First-principles data

Calculations on an O atom (bonded to 3 In and 1 Ga; 3.19 Å from the defect) at interstitial H (charge +1; as a hydroxyl; nearest metals Zn at 2.3 Å, Zn at 2.3 Å, Zn at 2.5 Å, In at 2.6 Å and Ga at 2.9 Å) in amorphous InGaZnO4 with HSE06 on r2SCAN geometries (remark: such values missed their lab check; a learned potential made the glass) yield a ¹⁷O quadrupolar coupling constant C_Q of 2.11 MHz.